Computed values

According to optB88-vdW, a neutral missing Ag atom (site 2 of 3) in AlZn₃Ag₄Ca₂ (P4̄m2) (pure-element reservoirs, 30-atom supercell) (remark: doubtful: it includes the strain energy of another functional's geometry) has an E_f of 0.67 eV.

According to vdW-DF-cx, a neutral Zn vacancy in CdZn2S3 (Imm2) (30-atom cell, from the pure elements) (remark: doubtful: it includes the strain energy of another functional's geometry) has an E_f of 4.10 eV.